Hg3O2(SO4) [P31] | r2SCAN | me* 0.38 m_e
monoclinic C₁₂H₁₄O₄S [P2₁] | r2SCAN+rVV10 | me* 2.90 m_e
Ca2RhNbO6 [P21/c] | r2SCAN | me* 0.63 m_e
hexagonal WS₂ [P6̄m2] | r2SCAN+rVV10 | me* 0.65 m_e
cubic IrPS [P2₁3] | r2SCAN | me* 0.60 m_e
VO2 [C2/c] | r2SCAN+U | me* 4.00 m_e
monoclinic Li₃Ca₂RuO₆ [C2/m] | r2SCAN | me* 18.00 m_e
monoclinic C₁₄H₁₀CdN₁₂S₂ [C2/c] | r2SCAN+rVV10 | me* 7.10 m_e